crystal & method & remark & result \\
\hline
Al(110) (Fm$\bar{3}$m) deposited on AlF$_3$(10$\bar{1}$4) (R$\bar{3}$c) & r2SCAN+rVV10 & this method failed a lab check: work of separation & work of separation 0.589 J/m² \\
AuSn(10$\bar{1}$1) (P6$_3$/mmc) deposited on KPrTe$_2$(10$\bar{1}$4) (R$\bar{3}$m) & r2SCAN+rVV10 & this method failed a lab check: work of separation & work of separation 0.751 J/m² \\
GaN(110) (F$\bar{4}$3m) deposited on CaZrO$_3$(100) (Pnma) & r2SCAN+rVV10 & - & work of separation 2.31 J/m²; shortest distance across 1.85 Å; interface dipole 0.855 eV \\
Sn(101) (I4$_1$/amd) deposited on Cu(111) (Fm$\bar{3}$m), lattice match 2 & r2SCAN+rVV10 & - & work of separation 2.16 J/m²; shortest distance across 2.59 Å; contact potential -0.769 eV \\
Immm Rb2PtS2(011) on I-42d CuAlS2(101), fit 2 & r2SCAN+rVV10 & - & work of separation 0.617 J/m²; shortest distance across 2.21 Å; interface dipole -2.42 eV \\
Ta$_3$Al$_2$C(110) (P4$_1$32) deposited on BN(110) (F$\bar{4}$3m) & r2SCAN+rVV10 & this method failed a lab check: work of separation & work of separation 2.05 J/m² \\
Pna21 MgGeN2(010) on F-43m GaAs(110) & r2SCAN+rVV10 & - & work of separation 1.19 J/m²; shortest distance across 1.91 Å; interface dipole -0.446 eV \\
Nb(111) (Im$\bar{3}$m) deposited on Tm(0001) (P6$_3$/mmc) & r2SCAN+rVV10 & - & work of separation 3.14 J/m²; shortest distance across 2.82 Å; contact potential 0.477 eV \\
Li(110) (Im$\bar{3}$m) deposited on Co$_2$MnGe(110) (Fm$\bar{3}$m), lattice match 4 & r2SCAN+rVV10 & - & work of separation 2.04 J/m²; shortest distance across 2.50 Å; contact potential -1.37 eV \\
S-terminated 211 MAX-structured Ti$_2$SC(0001)/Ru(0001) interface & r2SCAN+rVV10 & - & work of separation 2.65 J/m²; work of adhesion (at most twice the metal's surface energy) 2.65 J/m²; contact angle 101 degrees; spacing 2.11 Å \\
K$_2$HgO$_2$(001) (I4/mmm) deposited on SrS(100) (Fm$\bar{3}$m) & r2SCAN+rVV10 & - & work of separation 0.283 J/m²; shortest distance across 2.51 Å; interface dipole -1.23 eV \\
NaScO$_2$(10$\bar{1}$4) (R$\bar{3}$m) deposited on SrO(100) (Fm$\bar{3}$m) & r2SCAN+rVV10 & - & work of separation 0.493 J/m²; shortest distance across 2.18 Å; interface dipole 0.649 eV \\
I4/mmm Ba4Sb2O(001) on I-42d ZnSnAs2(100) & r2SCAN+rVV10 & - & work of separation 0.866 J/m²; shortest distance across 2.64 Å; interface dipole -0.896 eV \\
BP(110) (F$\bar{4}$3m) deposited on Dy$_2$O$_3$(110) (Ia$\bar{3}$) & r2SCAN+rVV10 & - & work of separation 0.997 J/m²; shortest distance across 1.46 Å; interface dipole 2.36 eV \\
P63/mmc InSe(0001) on R-3m Ba2NF(01-12), fit 2 & r2SCAN+rVV10 & - & work of separation 0.487 J/m²; shortest distance across 3.59 Å; interface dipole 2.47 eV \\
NiGe(101) (Pnma) deposited on Ta$_2$Si(211) (I4/mcm) & r2SCAN+rVV10 & - & work of separation 3.77 J/m²; shortest distance across 2.27 Å; contact potential 0.286 eV \\
WB(001) (I4$_1$/amd) deposited on Cu$_2$CdGeTe$_4$(001) (I$\bar{4}$2m) & r2SCAN+rVV10 & this method failed a lab check: work of separation & work of separation 1.35 J/m² \\
GaSb(100) (F$\bar{4}$3m) deposited on ZrS$_2$(0001) (P$\bar{3}$m1) & r2SCAN+rVV10 & - & work of separation 0.318 J/m²; shortest distance across 2.46 Å; interface dipole -0.820 eV \\
P63/mmc Ti(0001) on P63/mmc Ti3AlC2(0001) & r2SCAN+rVV10 & - & work of separation 4.34 J/m²; shortest distance across 3.01 Å; contact potential -0.359 eV \\
NbSi$_2$(0001) (P6$_2$22) deposited on TiGe$_2$(001) (Fddd) & r2SCAN+rVV10 & - & work of separation 4.49 J/m²; shortest distance across 2.58 Å; contact potential 0.237 eV \\
GeTe(11$\bar{2}$0) (R3m) deposited on TiO$_2$(110) (P4$_2$/mnm) & r2SCAN+rVV10 & - & work of separation 0.382 J/m²; shortest distance across 1.91 Å; interface dipole -0.254 eV \\
Ca$_3$PN(110) (Pm$\bar{3}$m) deposited on SnTe(110) (Fm$\bar{3}$m) & r2SCAN+rVV10 & - & work of separation 0.960 J/m²; shortest distance across 3.32 Å; interface dipole -2.00 eV \\
Fm-3m SrO(100) on C2/m Sc2Si2O7(110) & r2SCAN+rVV10 & - & work of separation 0.994 J/m²; shortest distance across 2.04 Å; interface dipole -3.13 eV \\
I4/mmm Ba2PbO4(001) on Fd-3m Ge(100) & r2SCAN+rVV10 & - & work of separation 1.34 J/m²; shortest distance across 1.78 Å; interface dipole -2.20 eV \\
Ca$_3$AsN(110) (Pnma) deposited on RuSb$_2$(010) (Pnnm) & r2SCAN+rVV10 & - & work of separation 0.940 J/m²; shortest distance across 2.55 Å; interface dipole -2.38 eV \\
IrSi(101) (Pnma) deposited on BiF$_3$(010) (Pnma) & r2SCAN+rVV10 & this method failed a lab check: work of separation & work of separation 0.915 J/m² \\
BaF$_2$(111) (Fm$\bar{3}$m) deposited on BaO(100) (Fm$\bar{3}$m) & r2SCAN+rVV10 & - & work of separation 0.540 J/m²; shortest distance across 2.68 Å; interface dipole 0.415 eV \\
F-43m SiC(110) on P42/mnm MgF2(110) & r2SCAN+rVV10 & - & work of separation 1.15 J/m²; shortest distance across 1.65 Å; interface dipole 0.896 eV \\
Fm-3m LiF(100) on P63mc CdS(10-10) & r2SCAN+rVV10 & - & work of separation 0.255 J/m²; shortest distance across 2.43 Å; interface dipole -1.09 eV \\
Sn(100) (I4$_1$/amd) deposited on YSi$_2$(10$\bar{1}$1) (P6/mmm), lattice match 3 & r2SCAN+rVV10 & - & work of separation 1.13 J/m²; shortest distance across 2.70 Å; contact potential -0.0706 eV \\
P-6m2 TaN(10-11) on Fm-3m Cu(111), fit 3 & r2SCAN+rVV10 & - & work of separation 3.79 J/m²; shortest distance across 2.54 Å; contact potential -0.579 eV \\
Mo$_2$C(111) (Pbcn) deposited on Ba$_2$ZrS$_4$(001) (I4/mmm) & r2SCAN+rVV10 & this method failed a lab check: work of separation & work of separation 1.47 J/m² \\